Computed values

Crystal; Space group; Case; Theory; Remark; E_form [eV]
Zr7TiN8; P4/mmm; neutral vacant Zr site (site 1 of 3), 32-atom simulation cell, with respect to the elemental phases; r²SCAN+SOC; doubtful: it includes the strain energy of another functional's geometry; 3.14
Mg2Cd4S3Se3; P3m1; neutral Se self-interstitial, 36-atom simulation cell, with respect to the elemental phases; PBEsol; -; 1.48
TiNbMo2Al12; I4/mmm; neutral interstitial N, 32-atom simulation cell, with respect to the elemental phases; LDA; doubtful: it includes the strain energy of another functional's geometry; -0.91
Ga3Al4As7; Cm; neutral Al vacancy (site 1 of 4), 28-atom cell, from the pure elements; r2SCAN; -; 4.38
MgZn7S7Te; P1; neutral vacant S site (site 6 of 7), 32-atom simulation cell, with respect to the elemental phases; HSE06; -; 3.96
Cu3ZnAl2; Imma; neutral Zn-on-Cu antisite (14-fold site), 24-atom simulation cell, with respect to the elemental phases; HSE06; doubtful: it includes the strain energy of another functional's geometry; 1.10
Cu7In; Fm-3m; neutral Cu vacancy (next to 12 Cu), 32-atom cell, In-rich; PBEsol; -; 1.34
Zr3Co2PdAl3; P31m; neutral vacant Zr site, 27-atom simulation cell, with respect to the elemental phases; LDA; doubtful: it includes the strain energy of another functional's geometry; 3.97
AlNbCN; P3m1; neutral Nb self-interstitial, 36-atom simulation cell, with respect to the elemental phases; PET-OMat-S (machine-learned potential); -; 1.49
MgNbZn2; P4/mmm; neutral Mg-on-Nb antisite, 32-atom cell, from the pure elements; optPBE-vdW; -; 0.21
RuPtNi2Si8; P-1; neutral vacant Ni site, 36-atom simulation cell, with respect to the elemental phases; optB86b-vdW; doubtful: it includes the strain energy of another functional's geometry; 2.27
MgPt6Al; P4/mmm; neutral vacant Pt site (next to 4 Al and 8 Pt), 32-atom simulation cell, with respect to the elemental phases; MS-PBEl; doubtful: it includes the strain energy of another functional's geometry; 1.96
Hf3PtSe8; C2/m; neutral vacant Se site (site 3 of 4), 36-atom simulation cell, with respect to the elemental phases; r2SCAN; doubtful: it includes the strain energy of another functional's geometry; 3.08
NaCu4S4; P-3m1; neutral Na vacancy, 36-atom cell, from the pure elements; MACE-MPA-0 (machine-learned potential); -; 1.79
TaPt2S3Se3; P3m1; neutral vacant Pt site (site 2 of 2), 36-atom simulation cell, with respect to the elemental phases; SevenNet-0 (machine-learned potential); doubtful: it includes the strain energy of another functional's geometry; 2.36
YAlGe; I4/mmm; neutral Ge-on-Al antisite, 30-atom simulation cell, with respect to the elemental phases; r2SCAN; -; 0.60
ZrCo3Si2; P6/mmm; neutral interstitial C, 36-atom simulation cell, with respect to the elemental phases; r2SCAN; -; 1.47
Y2TiPt3Al4; P-4m2; neutral Y-on-Pt antisite (5-fold site), 30-atom cell, from the pure elements; HSE06; doubtful: it includes the strain energy of another functional's geometry; 4.64
BaThP2O8; C2/c; neutral Th-on-Ba antisite, 48-atom cell, from the pure elements; PBEsol; -; 5.28
Ag2CuAl9; P-3; neutral Cu-on-Ag antisite, 36-atom cell, from the pure elements; LDA; doubtful: it includes the strain energy of another functional's geometry; -0.09
Pb4SSe2Te; P-1; neutral vacant S site, 32-atom simulation cell, with respect to the elemental phases; PET-OMat-S (machine-learned potential); -; 2.04
Mg4PbP2As2; P4/mmm; neutral Pb self-interstitial, 36-atom simulation cell, with respect to the elemental phases; r2SCAN; -; 2.45
SrLaSi4; I-4m2; neutral Sr vacancy, 30-atom cell, from the pure elements; r2SCAN; doubtful; 3.12
YRh4Ga2Al; R-3m; neutral Al-on-Rh antisite (14-fold site), 32-atom simulation cell, with respect to the elemental phases; SevenNet-l3i5 (machine-learned potential); -; -0.02
AgAlSnTe4; I-4; neutral vacant Te site, 35-atom simulation cell, with respect to the elemental phases; PBEsol+D3(BJ); doubtful: it includes the strain energy of another functional's geometry; 1.84
BaPbF6; R-3m; neutral interstitial H, 24-atom simulation cell, with respect to the elemental phases; SevenNet-l3i5 (machine-learned potential); -; -0.56
Mg4RhPd2Ag; R-3m; neutral Mg-on-Ag antisite, 32-atom cell, from the pure elements; LDA; doubtful: it includes the strain energy of another functional's geometry; 0.42
CdZn6Se3Te4; R3m; neutral vacant Te site (site 4 of 4), 42-atom simulation cell, with respect to the elemental phases; r2SCAN; -; 3.37
Ba2Ag4SbAs3; P-4m2; neutral vacant As site (4-fold site), 30-atom simulation cell, with respect to the elemental phases; HSE06; doubtful: it includes the strain energy of another functional's geometry; 0.17
Rb5RhSeO2; P4/mmm; neutral vacant Rb site (13-fold site), 36-atom simulation cell, with respect to the elemental phases; LDA; doubtful: it includes the strain energy of another functional's geometry; 1.64
ZrCu5Al7; C2; neutral vacant Al site (next to 5 Al, 5 Cu and 2 Zr), 26-atom simulation cell, with respect to the elemental phases; r2SCAN; -; 1.53
Sr4SbP2; I-42d; neutral Sb-on-P antisite, 28-atom simulation cell, with respect to the elemental phases; PBEsol; -; 0.05